Simulation summary

Nb3VMn2 intermetallic [#123] was studied in r²SCAN, where its unscreened plasma energy of free electrons equals 5.49 eV, its least unscreened plasma energy over polarisations equals 4.61 eV, its lowest plasmon equals 10.98 eV, its sunlight absorbed by an opaque piece equals 37 %, its daylight through a 10 nm film equals 14 % and its width of hyperbolic range equals 0.00 eV.
Fr4FeSbCl12 [P4/mmm] was studied in r²SCAN+U+rVV10, where its electrons per atom (filled shells, Fe 3d) equals 5.8, its band centre from the valence band top (filled shells, Fe 3d) equals -5.56 eV, its electrons per atom (filled shells, Sb 5s) equals 1.3, its band centre from the valence band top (filled shells, Sb 5s) equals -11.34 eV, its electrons per atom (filled shells, Sb 5p) equals 2.2 and its electrons per atom (filled shells, Cl 3p) equals 5.5.